First-principles data

DFT-HSE06 run on diamond cubic Si, Au–B complex (Au_Si–B_Si), charge 0, spin 1, about C1 symmetry, nucleus: Si with 3 Si at 2.34 to 2.38 Å and 1 Au at 2.48 Å, 4.06 Å from the atom with the most spin (remark: the ground state is unsure; the isotropic part lacks core polarization) finished: isotropic ²⁹Si hyperfine coupling a = -51.6 MHz, axial ²⁹Si hyperfine coupling b (A∥ = a + 2b) = -12.0 MHz